Computed values

Formula  Symmetry  System  Functional  Remark  Result
RhSi  Pnma  Sb migration by the vacancy mechanism, on Si's site, paired with a vacancy of Si, axes b < a < c  DFT-r2SCAN  -  q_Bader(Sb) at the transition state 0.45 e; Sb magnetic moment at the saddle point 0 Bohr magnetons; relaxation volume at the saddle point 8.6 Å^3; closest Sb-Rh contact in the saddle-point configuration 2.44 Å; closest Sb-Si contact in the saddle-point configuration 2.54 Å
gas-phase dissociative ionization e⁻ + SiMe2F(NHSiMe3) → SiMe2F⁺ + NHSiMe3 + 2 e⁻  -  -  CCSD(T)//ωB97X-D3(BJ)  not checked against measurements  thermochemical threshold at 0 K 11.99 eV
amorphous In-Ga oxide (In:Ga = 3:1)  -  Ga atom (bonded to 5 O at 1.86 to 2.03 Å), defect-free, quenched sample 7  HSE06 on r2SCAN geometries  such values missed their lab check; a learned potential made the glass  ⁷¹Ga C_Q 25.0 MHz
hydroxylated anatase TiO2(001) at a terminal OH coverage of 4.7 nm⁻²  -  surface Ti atom (bonded to 5 O, and to Cl of the adsorbate; 1.5 Å below the adsorbate-free surface's top heavy atom) beside the adsorbed product of the step O-H* + TiCl4 → O-TiCl3* + HCl, adsorbed at a surface density of 0.78 × 10¹⁴ per cm²  PBEsol ΔSCF on r2SCAN+rVV10 geometries  its lab check passed, but had no case like this; the real surface's full reconstruction is left out; its calibration, in a metal, may not carry over; the product may have lower forms; less sure, as electrons probably drifted into a level that the hole pulls down; less sure for a transition metal in a compound  EB(Ti 2p3/2) (adsorbate-free surface E_vac = 0, calibrated to one experimental line) 463.05 eV
amorphous HfO2 with a surface fluorine density of 6.7 nm⁻²  -  surface Hf atom (bonded to 7 O, and to F of the adsorbate; 3.8 Å below the adsorbate-free surface's top heavy atom) beside intact adsorbed BF3, adsorbed at a surface density of 0.84 × 10¹⁴ per cm²  PBEsol ΔSCF on r2SCAN+rVV10 geometries  its lab check passed, but had no case like this; one small patch, and a learned potential made the glass; the surface is metastable, as it has a lower form; less sure for a transition metal in a compound  Hf 4f7/2 core-level shift with respect to the substrate line 0.64 eV
diamond-cubic Ge  Fd-3m  C on Ge's site next to S on Ge's site, at the measured lattice, charge 0, C3v symmetry, local vibrational mode: the highest of 2, 2-fold degenerate  DFT-HSE06  -  vibrational wavenumber in the harmonic approximation using a cell with 64 sites and a single k point 718 cm-1
amorphous In-Ga oxide (In:Ga = 1:2)  -  Ga atom (with a share of the trapped electrons; neighbours O at 1.86, 1.93 and 2.01 Å; nearest metal Ga at 2.59 Å; 2.78 Å from the defect) at interstitial H (charge -1; as a hydroxyl; nearest metals Ga at 2.5 Å, In at 2.7 Å, Ga at 2.8 Å, Ga at 3.0 Å and In at 3.1 Å)  HSE06 ΔSCF on r2SCAN geometries  not checked against measurements; a learned potential made the glass; metals trap two of the electrons, and in HSE06 such forms are almost never as stable as charge +1; without the cell's charged background, about 0.2 eV higher per unit of positive charge  Ga 2p core-level shift (CLS) from the mean Ga binding energy in the pristine film -0.83 eV
Mg5 cluster on Ta(110)  -  most stable cluster geometry obtained, surface reaction not included  r2SCAN+rVV10  this method missed its lab check; a larger cell may hold a lower, longer shape  energy required to detach a single atom from the cluster onto the bare surface as an isolated adatom 0.01 eV
wurtzite AlN  P63mc  O on N's site next to Zr on Al's site, charge +1, spin 1/2, about Cs symmetry  DFT-HSE06  -  total aluminum spin population 0.13 electrons; total nitrogen spin population 0.16 electrons; total oxygen spin population 0.07 electrons; total zirconium spin population 0.65 electrons
monolayer In2SeTe2 in the α-In2Se3 structure with atomic sequence Se–In–Te–In–Te from bottom to top  -  the polar form is the one with its fourfold metal below, in a form with sixfold metals and the middle anion off-centre, on its own relaxed lattice  DFT-r2SCAN  not checked against measurements; rough, as the gap is nearly or fully closed  energy relative to the polar phase 27.21 meV per 5-atom cell
SiH3SiHSiH3(ads) on Si-terminated t-WSi2(112) with preadsorbed Si (14.5 nm⁻²)  -  in-plane cell area 1.24 nm²  r2SCAN+rVV10//rev-vdW-DF2  the same calculation in rev-vdW-DF2 missed its lab check on clean surfaces; an adsorbed state may be short-lived; the search may have missed a lower arrangement of the layer  formation energy relative to SiH4(g) and H2(g) -1.24 eV; change in E_ads with respect to the pristine surface (positive = less strongly bound) -0.09 eV
oxidation by aqueous H2O2 plus F⁻ anion of the Si-Si back bond of SiH(OH)-Si on an edge of an H-capped Si10 cluster ((100) model)  -  extra explicit H2O: 3, etchant: 1 M and preassociated, oxidation: multistep  LC-ωPBE-D3(BJ)/SMD//B3LYP-D4  this method missed its lab check; the change with temperature is unreliable  lg(k/s⁻¹) per bond from Eyring theory at 80 °C and c(preassociated etchant) = 1 mol/L -0.3
gaseous SiF2Br  -  name: bromodifluorosilyl radical  G0W0@ωB97X-D3(BJ)//ωB97X-D3(BJ)  not checked against measurements  ionisation energy of occupied level 13, counted from the highest, degenerate levels grouped 37.8 eV; ionisation energy of occupied level 14, counted from the highest, degenerate levels grouped 38.3 eV
amorphous indium zinc oxide with an atomic In:Zn ratio of 1:1  -  Zn atom (bonded to 5 O at 1.94 to 2.22 Å), no defects, quench #7  HSE06 on r2SCAN geometries  such values missed their lab check; a learned potential made the glass; the sign means little, as η is near 1  ⁶⁷Zn quadrupole coupling constant (C_Q) -31.4 MHz
amorphous gallium zinc oxide with an atomic Ga:Zn ratio of 2:1  -  Ga atom (bonded to 4 O; to 5 O without the defect; 1.85 Å from the defect) at an O vacancy (charge 0; the missing O was bonded to 2 Ga and 2 Zn; nearest metals Zn at 1.6 Å, Zn at 1.6 Å, Ga at 1.9 Å, Ga at 2.5 Å and Ga at 3.5 Å)  DFT-r2SCAN  such values missed their lab check; a learned potential made the glass  ⁷¹Ga C_Q -27.7 MHz; EFG tensor asymmetry 0.70
the gas-phase ligand exchange TiH2Cl2 + AlH3 → TiH3Cl + AlH2Cl  -  -  ωB97M-V//ωB97X-D3(BJ)  not checked against measurements  molar reaction enthalpy ΔrH at T = 298 K 38.9 kJ/mol; ΔGr at 1 bar and 100 °C 35.6 kJ/mol; ΔGr at 1 bar and 200 °C 34.5 kJ/mol; ΔGr at 1 bar and 300 °C 33.4 kJ/mol; ΔGr at 1 bar and 400 °C 32.2 kJ/mol